{"formula": "Ga2Si2Sr", "sg": "P-3m1", "case": "(11-20)-oriented surface, 4.2 Å thick", "xc": "HSE06", "calculated bandgap [eV]": 0.94}
{"formula": "Hf2GaC", "sg": "R3m", "case": "neutral Ga-on-C antisite, 28-atom cell, from the pure elements", "xc": "LDA", "remark": "doubtful: it includes the strain energy of another functional's geometry", "E_f [eV]": 3.91}
{"formula": "Pt2RhZn", "sg": "I4/mmm", "case": "(100)-oriented surface, 3.8 Å thick", "xc": "r2SCAN", "average nearest-neighbor distance [Å]": 2.632, "separation of the film's two opposite outermost atomic planes [Å]": 2.190, "smallest interatomic separation [Å]": 2.624}
{"formula": "Ag2AuIn2Pd2", "sg": "C2/m", "case": "(100)-oriented surface, 4.6 Å thick", "xc": "optPBE-vdW", "remark": "doubtful: it includes the strain energy of another functional's geometry", "surface energy per unit area [J m⁻²]": 0.87}
{"formula": "Ga4HfV2", "sg": "I4/mmm", "case": "(101)-oriented surface, 12.0 Å thick", "xc": "PBEsol", "density of electronic states g(E) within roughly 0.2 eV on either side of the Fermi level [states/eV per atom]": 0.671}
{"formula": "Cs3FH2", "sg": "Immm", "case": "(001)-oriented surface, 19.6 Å thick", "xc": "HSE06", "remark": "doubtful", "calculated Eg^dir [eV]": 3.441}
{"formula": "BiCuSe3Sr", "sg": "P21/m", "case": "(010)-oriented surface, 6.1 Å thick", "xc": "r2SCAN+SOC", "remark": "doubtful: it includes the strain energy of another functional's geometry", "surface energy per unit area [J m⁻²]": 0.57}
{"formula": "Ga6HfPt", "sg": "R-3m", "xc": "r2SCAN", "E_form [eV/atom]": -0.34}
{"formula": "ordered NbWS3.5Te0.5", "sg": "P3m1", "case": "neutral S-on-W antisite (S_{W}) (site 2 of 2), 36-atom supercell", "xc": "r2SCAN+D3(BJ)", "remark": "doubtful: the cells may differ in a second way, such as a distortion that only some of them made, so their differences needn't come from the stated change", "density of electronic states g(E) within roughly 0.4 eV on either side of the Fermi level [states/eV per atom]": 0.363}
{"formula": "Cl6GeKV", "sg": "P312", "case": "(11-20)-oriented surface, 9.8 Å thick", "xc": "PBEsol", "surface energy per unit area [J m⁻²]": 0.19}
{"formula": "Ga2GeNa2Se6", "sg": "Fdd2", "case": "neutral Na monovacancy (V_{Na}), 44-atom supercell", "xc": "HSE06", "calculated widest DOS gap near the Fermi level EF [eV]": 1.471, "calculated energy gap between occupied and unoccupied states [eV]": 1.220, "net spin magnetic moment per cell [Bohr magnetons]": 1, "largest on-site spin moment [Bohr magnetons]": 0.379}
{"formula": "InGeTe3", "sg": "P-31m", "case": "sheet, 4 layers", "xc": "r2SCAN+D3(BJ)", "remark": "doubtful", "hole effective mass (harmonic mean over directions) [m0]": 0.258}
{"formula": "La4GaSb", "sg": "C2/c", "case": "(100) surface, 4.1 Å film", "xc": "r2SCAN+SOC", "density of electronic states g(E) within roughly 0.2 eV on either side of the Fermi level [states/eV per atom]": 1.508}
{"formula": "HfO8P2Sr", "sg": "C2/m", "xc": "PBEsol0", "calculated widest DOS gap near the Fermi level EF [eV]": 7.287, "calculated energy gap between occupied and unoccupied states [eV]": 7.287}
{"formula": "ordered Cd0.875Hg0.125Se0.875Te0.125", "sg": "P3m1", "case": "neutral Se monovacancy (V_{Se}) (site 5 of 7), 48-atom supercell", "xc": "r2SCAN", "average nearest-neighbor outward relaxation at the defect site [Å]": -0.457, "max. displacement of host atoms [Å]": 0.856}
{"formula": "Cu3Zn", "sg": "P63/mmc", "xc": "PBEsol", "density of electronic states g(E) within roughly 0.2 eV on either side of the Fermi level [states/eV per atom]": 0.265}
{"formula": "Sc3Pd2Cu", "sg": "P-3m1", "xc": "PBEsol", "E_form [eV/atom]": -0.69}
{"formula": "AgGa10La2", "sg": "C2/m", "case": "In replacing Ga (In_{Ga}) (site 1 of 4), substituted fraction x = 1/40", "xc": "r2SCAN", "density of electronic states g(E) within roughly 0.4 eV on either side of the Fermi level [states/eV per atom]": 0.279}
{"formula": "Fe5Co2Ni", "sg": "I4/mmm", "xc": "PBEsol+DMFT", "maximum PM-phase persistent d-shell moment [Bohr magnetons]": 2.223, "instantaneous d-shell moment (maximum over sites) [Bohr magnetons]": 2.567}
{"formula": "Cu2Ni5", "sg": "C2/m", "xc": "HSE06", "remark": "doubtful: the run may have ended in a false, metastable or unconverged electronic or spin state", "spin polarization near the Fermi level [%]": -16.75}
{"formula": "AuNbS3", "sg": "P21/m", "case": "ultrathin sheet, number of layers: 1", "xc": "rVV10", "electron affinity [eV]": 5.47}
{"formula": "IrRhW", "sg": "P21/m", "case": "(010)-oriented surface, 4.3 Å thick", "xc": "HISS", "density of electronic states g(E) within roughly 0.2 eV on either side of the Fermi level [states/eV per atom]": 0.547}
{"formula": "C2FeSc", "sg": "P4/nmm", "case": "(100)-oriented surface, 5.0 Å thick", "xc": "r2SCAN", "work function Φ [eV]": 3.79}
{"formula": "Fe4Mn3", "sg": "R3m", "case": "Cr replacing Fe (Cr_{Fe}) (site 3 of 4), 25% Cr doping", "xc": "PBEsol+DMFT", "remark": "not the ground state", "maximum PM-phase persistent d-shell moment [Bohr magnetons]": 3.048, "instantaneous d-shell moment (maximum over sites) [Bohr magnetons]": 3.362}